Task: estimate the DFT-r2SCAN result for ScSn (#63).
Answer: V/N 23.7 Å³ per atom

Q: What does optB88-vdW give for HfTi2C2 (R-3m) (remark: doubtful: it includes the strain energy of another functional's geometry)?
A: The enthalpy of formation is -0.87 eV/atom.

Task: estimate the HISS result for VRuCoSi₃ (#160) ((0001) biaxial strain, ε = -1%).
Answer: V/N 13.5 Å³ per atom

Q: What does DFT-HSE06 give for Mo2Si (P-3m1)?
A: The V/N is 14.4 Å³ per atom.

Task: estimate the HISS result for LaAlGe (P-6m2).
Answer: electronic DOS in a window of about ±0.2 eV centered on the Fermi energy 0.162 states/eV per atom

Task: estimate the G0W0+BSE result for CsZnBiF₆ (#149) ((101̄0) biaxial strain, ε = -1%).
Answer: lowest direct exciton binding energy 1.799 eV, spectral position of the lowest-energy bright exciton 6.307 eV and refractive index at 589 nm including excitonic effects 1.533

Task: estimate the DFT (LDA) result for LiY₂AuO₂Te₂ (#115) (ε_[100] = +2.4%, uniaxial).
Answer: ΔE vs. the undeformed cell 3.865 meV atom⁻¹ and applied uniaxial stress (σ > 0 for tension) 2.809 GPa

Q: What does PET-MAD-S 1.6 (machine-learned potential) give for wurtzite ZnTe (P63mc) (-1.2% biaxial strain in the (10-10) plane)?
A: The ΔE vs. the undeformed cell is 2.305 meV atom⁻¹ and the ⟨σ∥⟩ (tension positive) is -1.104 GPa.